Computed values

HSE06 ΔSCF run on Si3N4 on the polar faces of GaN, N atom (bonded to 2 Si at 1.72 to 1.77 Å and 1 Ga at 1.97 Å; 0.0 Å from the defect's centre; 1.3 Å into the amorphous Si3N4 from the interface at the Ga face (0001) of GaN) at an N dangling bond (backed by two Si and one Ga) (charge -1; 1.3 Å into the amorphous Si3N4 from the interface at the Ga face (0001) of GaN) in a stack (remark: atoms' shifts narrowly missed their lab check; one small model of the interface; includes this model's interface dipole) finished: ΔBE(N 1s) vs. the interior average of defect-free GaN = -0.71 eV
r2SCAN ΔSCF on r2SCAN+rVV10 geometries run on bare Cu(111), N atom (bonded to 2 C and Si) of intact adsorbed SiH2(NEt2)2, coverage 0.67 per nm² (remark: not checked against measurements) finished: core-level N 1s binding-energy shift (relative to N bonded to 2 C and Si in gaseous SiH2(NEt2)2, after adding the adsorbate-free surface's work function) = -0.40 eV, initial-state part of the N 1s shift (relative to N bonded to 2 C and Si in gaseous SiH2(NEt2)2, after adding the adsorbate-free surface's work function) = 1.63 eV, final-state (screening) part of the N 1s shift (relative to N bonded to 2 C and Si in gaseous SiH2(NEt2)2, after adding the adsorbate-free surface's work function) = -2.03 eV
PBEsol ΔSCF on r2SCAN+rVV10 geometries run on surface-hydroxylated m-HfO2(001) (7.6 OH_br/nm²), N atom (in C11H24N3Zr; bonded to 2 C and Zr) of reacted ZrCp(NMe2)3 (turned into C11H24N3Zr (with H from the slab, on Hf and O)), areal coverage of 0.95 per square nanometer (remark: not checked against measurements; other products may be lower) finished: N 1s chemical shift relative to N bonded to 2 C and Zr in gaseous cyclopentadienyltris(dimethylamido)zirconium, averaged over 3 such atoms = -0.23 eV
PBEsol ΔSCF on r2SCAN+rVV10 geometries run on Ge(100)-(2×1) slab with one OH at the same end of every dimer in a row and one H at the opposite end, N atom (in F2N; bonded to 2 F, and to Ge of the surface) of reacted NF3 (split into F2N (on Ge) and F (on Ge)), areal coverage of 0.78 per square nanometer (remark: not checked against measurements; other products may be lower; less sure, as electrons probably drifted into a level that the hole pulls down) finished: EB(N 1s) − EB(N 1s of N bonded to 3 F in gas-phase NF3) = -7.24 eV